Simulation summary

1. MoO2Br2* → MoOBr2* + O* on the Mo/N-terminated β-Mo2N(001) surface: rev-vdW-DF2 (remark: it probably has a faster way to split; further bonds break past the saddle) molybdenum-oxygen distance in the activated complex (bond being broken) 3.30 Å, imaginary frequency of the transition state (magnitude, rigid slab) 87 cm⁻¹, Bader charge on the adsorbate in the transition state (net) -1.75 e, ZPE difference between transition state and initial state -0.03 eV
2. SiCl4 on α-quartz SiO2(0001) with 9.7 F per nm², non-dissociative adsorption, θ = 0.70 nm⁻²: CCSD(T)-corrected RPA+rSE//r2SCAN+rVV10 (remark: not checked against measurements) E_ads (negative for stable adsorption) -0.23 eV
3. α-AlF3(01-12) at its sixfold-coordinated site, ligand transfer F* + TiCl4 → Cl* + TiFCl3, which hands Cl to a top Al atom (originally bonded to 6 F), 1.92 nm² supercell: transition-state theory on r2SCAN+rVV10 (remark: this method missed its lab check on barriers; a higher saddle may lie on the way; a lower path may exist; the products lie above the transition state) log10 of the reaction rate per free site (s⁻¹) from the gas at 1 Torr and 350 °C 1.5, common logarithm of the elementary-step rate constant in s⁻¹ at 150 °C, referenced to the adsorbed state -3.6, common logarithm of the elementary-step rate constant in s⁻¹ at 250 °C, referenced to the adsorbed state -0.3, common logarithm of the elementary-step rate constant in s⁻¹ at 350 °C, referenced to the adsorbed state 2.0
4. gas-phase ion-pair formation e⁻ + SiCl(NHMe) → Si(NHMe)⁺ + Cl⁻ + e⁻: PBE0-D3(BJ)//ωB97X-D3(BJ) (remark: not checked against measurements) thermodynamic threshold energy at 0 K 7.70 eV